Ta2V2CrRh [P-1]
functional: r²SCAN+rVV10
heat of formation: -0.13 eV/atom

Ni3Ga [I4/mmm], -0.75% uniaxial strain along [110]
functional: HISS
DOS within ~0.2 eV of EF: 0.395 states/eV per atom
⟨vF⟩: 5.538 10⁵ m/s
E_strain: 0.259 meV atom⁻¹
uniaxial stress (tension positive): -1.038 GPa

Cd5BeS3Te3 [Cm], -1.2% biaxial strain in the (001) plane
functional: r2SCAN
distance from S to its farthest first-shell neighbor: 2.570 Å
(001) out-of-plane strain: 1.398 %

Fe8Rh3Pt2Ni3 [Amm2]
functional: SevenNet-0 (machine-learned potential)
remark: doubtful: it relaxed to a cell whose proportions differ from the given one's by over 8%
B0: 150 GPa